First-principles data

r2SCAN+SOC run on Y5Ir2Ga in Fmmm, La substituting for Y (3-fold site), 1 in 20 finished: average DOS within approximately ±0.4 eV of the Fermi level = 0.860 states/eV per atom
HSE run on rhombohedral Al4NiGdGe2 in R-3m, point defect Si_{Ge}, substituted fraction x = 1/8 (remark: doubtful) finished: spin polarization around the Fermi energy = 5.38 %
HSE run on trigonal ZnVSrF6 in P312, (11-20) slab, 5.4 Å thick finished: mean NN distance = 2.010 Å, geometric slab thickness excluding atomic radii = 4.396 Å, minimum interatomic distance = 1.866 Å
GGA-PBEsol run on orthorhombic CoPuC2 in Amm2, (010) slab, 11.2 Å thick (remark: doubtful) finished: work function Φ = 3.99 eV
GGA-PBEsol run on orthorhombic TiSnS2Te2 in Imm2 finished: average DOS within approximately ±0.4 eV of the Fermi level = 0.411 states/eV per atom
r2SCAN+SOC run on Zr2Pd9Al in P4/mmm, Hf substituting for Zr, 1 in 4 (remark: doubtful: it includes the strain energy of another functional's geometry) finished: ΔE_sub = -0.13 eV
HSE run on tetragonal ZrMn2Ge2 in I4/mmm, (100) slab, 7.5 Å thick finished: work function Φ = 4.36 eV
GGA-PBEsol run on tetragonal VZr3HfN5 in I4mm, (110) slab, 9.0 Å thick (remark: not the ground state) finished: average DOS within approximately ±0.2 eV of the Fermi level = 0.458 states/eV per atom, spin polarization around the Fermi energy = 2.53 %, maximum spin magnetic moment on a single atom = 0.518 μ_B
GGA-PBEsol run on monoclinic V3Sc2O8 in C2/m finished: longitudinal sound speed in the polycrystalline material = 8.027 km/s, v_t (polycrystal) = 4.089 km/s, Θ_D (elastic) = 620.9 K
BLYP run on hexagonal Sc2MgN in P63/mmc, (10-10) slab, 13.9 Å thick finished: work function Φ = 2.87 eV
r²SCAN run on TaTi2Cr3P3 in Amm2 finished: theoretical band gap = 0.00 eV
HSE run on orthorhombic VCa2N3 in Cmc21, point defect Ta_{V}, substituted fraction x = 1/6 finished: theoretical widest DOS gap near the Fermi level E_F = 3.124 eV, theoretical energy gap between occupied and unoccupied states = 3.124 eV
r²SCAN run on Rb2SnAs2 in Ibam, Ga substituting for Sn, 25% Ga finished: length of lattice vector a = 7.490 Å, unit-cell edge length b = 14.09 Å, length of lattice vector c = 6.855 Å, mean dopant-site bond length (CN = 4) = 2.526 Å, change in average atomic volume = -1.915 %
BLYP+U run on orthorhombic Pd2GdSiGe in Cmcm finished: net spin moment = 1.43 μB per atom
r²SCAN run on monoclinic HfPbK2Se4 in P2/m, point defect Ta_{Hf}, substituted fraction x = 1/4 finished: length of lattice vector a = 7.445 Å, unit-cell edge length b = 4.099 Å, length of lattice vector c = 7.861 Å, mean dopant-site bond length (CN = 6) = 2.682 Å, change in average atomic volume = -0.657 %
GGA-PBEsol run on hexagonal GaPtSr in P-6m2 finished: cell volume per atom = 23.5 Å^3/atom
r2SCAN+D3(BJ)-ATM run on Au2CuSn4 in C2/m, (001) surface, 17.6 Å film finished: work function Φ = 4.42 eV
r²SCAN run on orthorhombic ordered In0.6Ga0.4As0.6Sb0.4 in Imm2, (010) slab, 4.3 Å thick finished: electron affinity (EA) = 4.10 eV
DFT-LDA run on orthorhombic AlSc2YN4 in Cmmm, point defect Se_{N} (next to 1 Al, 4 Sc and 1 Y), substituted fraction x = 1/16 (remark: doubtful: it includes the strain energy of another functional's geometry) finished: ΔE_sub = 3.05 eV
optB88-vdW run on AlB2-type ZrB2, (10-11) slab, 6.5 Å thick finished: average DOS within approximately ±0.2 eV of the Fermi level = 0.331 states/eV per atom
HSE run on monoclinic ScBaAsO5 in C2/c, point defect Ba_{i}[0], 32-atom supercell, elemental reference states finished: defect formation energy = 1.17 eV
r²SCAN run on monoclinic ordered Sn0.5GeSi1.5N4 in Pm finished: length of lattice vector a = 7.865 Å, unit-cell edge length b = 3.040 Å, length of lattice vector c = 7.985 Å
GGA-PBEsol run on tetragonal MnTa4 in I4/m, (110) slab, 5.1 Å thick finished: surface energy = 3.02 J m⁻²
PET-OMAD-S (machine-learned potential) run on monoclinic ZrHf6C3N4 in C2/m, point defect C_{i}[0], 42-atom supercell, elemental reference states finished: defect formation energy = 4.05 eV
rSCAN run on rhombohedral TaSi6C7 in R3m, point defect N_{C} (site 2 of 7), dopant: N, 14.3% finished: average DOS within approximately ±0.4 eV of the Fermi level = 0.153 states/eV per atom
PET-OMAD-S (machine-learned potential) run on monoclinic AlGaBAs3 in Cm, (010) slab, 3.8 Å thick finished: surface energy = 0.62 J m⁻²
PET-MAD-S 1.6 (machine-learned potential) run on orthorhombic ordered CdS0.6Se0.4 in Immm, (100) slab, 7.7 Å thick finished: surface energy = 0.64 J m⁻²
GGA-PBEsol run on orthorhombic Ni5Fe in Cmmm, (010) slab, 5.2 Å thick finished: surface energy = 2.62 J m⁻²
HSE run on V2Sn2S3Se5, neutral Se vacancy (site 1 of 5) in a sheet, 36-atom cell (remark: doubtful: the cells may be in different spin or electronic states, so their differences needn't come from the stated change) finished: theoretical energy gap between occupied and unoccupied states = 0.936 eV
vdW-DF-C09 run on Mn6FeCo5 in Immm finished: net spin moment = 1.89 μB per atom
MGGAC run on orthorhombic HfMnMgSe4 in Imma finished: maximum spin magnetic moment on a single atom = 4.479 μ_B
r2SCAN+SOC run on orthorhombic Al2GaCuRh2Hf3 in Amm2, (010) slab, 12.4 Å thick finished: work function Φ = 4.15 eV